Task: estimate the Boltzmann transport with scattering in proportion to the density of states (r2SCAN's bands fitted to HSE06's, with spin-orbit coupling) result for Cs2VSbO6 (space group Pnma) (temperature: 900, bands: hse06, doping: 19).
Answer: thermopower at n = 10¹⁹ cm⁻³ and T = 900 K with a scattering rate proportional to the density of states -528 μV/K and Seebeck coefficient at 900 K and a hole concentration of 10¹⁹ cm⁻³ (scattering rate proportional to the DOS) 603 μV/K

Q: What does Boltzmann transport with scattering in proportion to the density of states (r2SCAN's bands fitted to HSE06's, with spin-orbit coupling) give for LiTlS (space group P4/nmm) (temperature: 900, bands: hse06, doping: 19)?
A: The thermopower at n = 10¹⁹ cm⁻³ and T = 900 K with a scattering rate proportional to the density of states is -372 μV/K and the Seebeck coefficient at 900 K and a hole concentration of 10¹⁹ cm⁻³ (scattering rate proportional to the DOS) is 405 μV/K.

Task: estimate the Boltzmann transport with scattering in proportion to the density of states (r2SCAN's bands fitted to HSE06's, with spin-orbit coupling) result for Au3InO6 (space group C2/m) (temperature: 900, bands: hse06, doping: 19).
Answer: thermopower at n = 10¹⁹ cm⁻³ and T = 900 K with a scattering rate proportional to the density of states -484 μV/K and Seebeck coefficient at 900 K and a hole concentration of 10¹⁹ cm⁻³ (scattering rate proportional to the DOS) 538 μV/K